First-principles data

PBE run on B2 MnHg (remark: not the ground state) finished: magnetization M = 1.90 Bohr magnetons per atom
r2SCAN run on Sr3TiFeO6 (R-3c, #167) finished: magnetization M = 0.00 Bohr magnetons per atom
PBEsol run on Ta5V5N12 (P321, #150) finished: magnetization M = 0.09 Bohr magnetons per atom
LDA run on WCoAs (P4/nmm, #129) finished: magnetization M = 0.05 Bohr magnetons per atom
revPBE run on FeMnF4 (Cmmm, #65) finished: magnetization M = 0.17 Bohr magnetons per atom
LDA run on Sc2V2GeSi (P4mm, #99), -2% uniaxial strain along [100] finished: magnetization M = 0.00 Bohr magnetons per atom
PBE run on MnCo2Ni (Pmma, #51), +1% uniaxial strain along [010] (remark: doubtful) finished: magnetization M = 1.34 Bohr magnetons per atom
HSE06+D3(BJ)-ATM run on VMoSe3S (P3m1, #156) finished: magnetization M = 0.17 Bohr magnetons per atom
optB88-vdW run on MnTe (P63/mmc) (remark: doubtful: it relaxed to a cell whose proportions differ from the given one's by over 8%) finished: magnetization M = 2.11 Bohr magnetons per atom
TPSS run on WCo3PtNi3 (P-4m2) finished: magnetization M = 0.42 Bohr magnetons per atom
PBE run on Fe5Co2Pd3 (P4/mmm) finished: magnetization M = 1.89 Bohr magnetons per atom
r2SCAN run on Na4CuCrF8 (P4/mmm) finished: magnetization M = 0.32 Bohr magnetons per atom
PBEsol run on SrMnP2 (P4/nmm, #129) (remark: not the ground state) finished: magnetization M = 0.00 Bohr magnetons per atom
HSE06 run on FeAlO3 (R32, #155) (remark: not the ground state) finished: magnetization M = 1.00 Bohr magnetons per atom [measured: FeAlO3 (orthorhombic, Pna21): saturation moment per atom 0.08 μB (powder, approximate, spontaneous magnetization per Fe)]
PBE run on Sr2HfFeO6 (Fm-3m, #225) finished: magnetization M = 0.20 Bohr magnetons per atom
LDA run on V3Sb2Se3 (P-62m, #189), +2.4% uniaxial strain along [0001] finished: magnetization M = 0.44 Bohr magnetons per atom
PBE run on hexagonal close-packed nickel finished: magnetization M = 0.61 Bohr magnetons per atom [measured: Ni (Fm-3m): saturation moment per atom 0.606 μB (at absolute zero)]
PBE run on Na2LiNi3O6 (P-1), -1.5% biaxial strain in the (010) plane finished: magnetization M = 0.25 Bohr magnetons per atom
PBE+U run on Na6Co2O5 (P42/mnm, #136) finished: magnetization M = 0.00 Bohr magnetons per atom
RPBE run on cementite (triiron carbide) (Pnma, #62), -1% uniaxial strain along [001] finished: magnetization M = 1.44 Bohr magnetons per atom [measured: unstrained Fe3C (cementite, Pnma): saturation moment per atom 1.2 μB (291 K, average per Fe atom at 18 C)]
r2SCAN run on MnAu (Pm-3m, #221) (remark: not the ground state) finished: magnetization M = 2.16 Bohr magnetons per atom
r2SCAN run on O3-potassium chromium disulfide, -3.6% biaxial strain in the (0001) plane, other dimensions held finished: magnetization M = 0.75 Bohr magnetons per atom
TPSS run on FePtNi6 (Pmm2, #25), -1.5% biaxial strain in the (001) plane, other dimensions held finished: magnetization M = 0.88 Bohr magnetons per atom
PBEsol run on tetragonal Ba2CoSi2O7, spins ferromagnetic finished: magnetization M = 0.25 Bohr magnetons per atom